According to PBEsol, IrMoRhV (Pmmm) has an enthalpy of formation of -0.3 eV atom⁻¹.
According to r2SCAN+rVV10+SOC, MgPb₂Sn₂Te₅ (Imm2) has an enthalpy of formation of -0.4 eV atom⁻¹.
At the PBEsol level, Cs₂H₂SSe (Pm) (on the lattice of Rb2H2SSe) (remark: without LO-TO splitting) shows a highest Γ-point phonon frequency of 2563 cm-1.
At the PET-OMat-S (machine-learned potential) level, CoFe3Cu (P2/m) shows an enthalpy of formation of 0.1 eV atom⁻¹.
According to optB88-vdW, HfMoN₆Ti₄ (P4/mmm) has a density of states within about 0.4 eV of the Fermi energy of 0.495 states/eV per atom.
According to optB88-vdW, TaZn (P4/mmm) has a volume per atom of 16 A^3/atom.
At the HSE06 level, AlAsB₃P₃ (Pmm2) shows an enthalpy of formation of -0.3 eV atom⁻¹.
At the r2SCAN+D3(BJ) level, Ga₂SSe (P3m1) (+1.5% uniaxial strain along [1-100]) shows a lowest optical-branch frequency at the BZ center (negative for an imaginary mode) of 19.70 cm-1.